First-principles data

crystal; space group; case; theory; remark; result
Fe2SeTe; P-6m2; +3% uniaxial strain along [1-100], other dimensions held; DFT (PBEsol); -; "electronic density of states near the Fermi level (within about 0.2 eV) 1.029 states/eV per atom; electron spin polarization in an energy window around EF -35.09 %; maximum site-projected spin moment 1.841 Bohr magnetons; E_strained − E_unstrained 6.338 meV atom⁻¹; uniaxial stress (tension positive) 4.007 GPa"
t-zirconia; -; +2.4% (001) biaxial strain; rigid-ion Morse (force field); doubtful; "E_strained − E_unstrained 28.14 meV atom⁻¹; avg. in-plane stress (+ = tension) 16.31 GPa"